{"compound": "In₅GaSe₆", "space_group": "P3m1, No. 156", "system": "Pb on the In site (Pb_In) (site 2 of 5), 1 in 20", "method": "r2SCAN+D3(BJ)", "remark": "doubtful: the moment doesn't fit the electron count, so bands are partly filled on this k-mesh", "net spin moment of the cell [μB]": 0.778, "largest spin moment on one atom [μB]": 0.120}
{"compound": "MnIr₃Al₂", "space_group": "P3̄m1, No. 164", "system": "Ge on the Al site (Ge_Al), 1 in 12", "method": "HSE06", "remark": "doubtful", "net spin moment of the cell [μB]": 27.35}
{"compound": "rutile-type silica", "system": "Re on the Si site (Re_Si), 1 in 16", "method": "LDA", "net spin moment of the cell [μB]": 1, "largest spin moment on one atom [μB]": 0.408}
{"compound": "strontium hexafluorogermanate (SrGeF₆)", "space_group": "R3̄, No. 148", "system": "neutral Sr vacancy (V_Sr), 32-atom cell", "method": "PBEsol", "net spin moment of the cell [μB]": 2, "largest spin moment on one atom [μB]": 0.210}
{"compound": "ordered Mg₀.₇₅Hg₀.₂₅Te", "space_group": "P4̄3m, No. 215", "system": "Ga on the Hg site (Ga_Hg), 1 in 4", "method": "r2SCAN+D4", "net spin moment of the cell [μB]": 0.926, "largest spin moment on one atom [μB]": 0.210}
{"compound": "hexagonal chromium disilicide", "system": "Cd on the Si site (Cd_Si), 1 in 18", "method": "r2SCAN+rVV10", "net spin moment of the cell [μB]": 2, "largest spin moment on one atom [μB]": 0.846}
{"compound": "Co7Al", "space_group": "Fm-3m", "system": "neutral Al-on-Co antisite (next to 12 Co), 32-atom cell", "method": "PBEsol", "remark": "doubtful", "net spin moment of the cell [μB]": 36.29}
{"compound": "Rb2PuO2Cl4", "space_group": "C2/m", "system": "N substituting for O, 12.5% N", "method": "PBEsol", "net spin moment of the cell [μB]": 7, "largest spin moment on one atom [μB]": 1.633}
{"compound": "TaMnPt2", "space_group": "P4/mmm", "system": "Hf substituting for Ta, 1 in 8", "method": "r2SCAN", "net spin moment of the cell [μB]": 16.75, "largest spin moment on one atom [μB]": 3.205}
{"compound": "In₆AlAs₂Sb₅", "space_group": "Cm, No. 8", "system": "neutral In-on-Sb antisite (In_Sb) (site 1 of 5), 42-atom cell", "method": "MS-B86bl", "remark": "doubtful", "net spin moment of the cell [μB]": 0.307, "largest spin moment on one atom [μB]": 0.040}
{"compound": "thortveitite-type Sc2Ge2O7", "space_group": "C2/m", "system": "Cr substituting for Ge, 1 in 6", "method": "PBEsol", "net spin moment of the cell [μB]": 2, "largest spin moment on one atom [μB]": 1.553}
{"compound": "ordered PbSe₀.₅Te₀.₅", "space_group": "I4₁/amd, No. 141", "system": "neutral Pb vacancy (V_Pb), 32-atom cell", "method": "PBEsol", "remark": "doubtful: the moment doesn't fit the electron count, so bands are partly filled on this k-mesh", "net spin moment of the cell [μB]": 0.702, "largest spin moment on one atom [μB]": 0.123}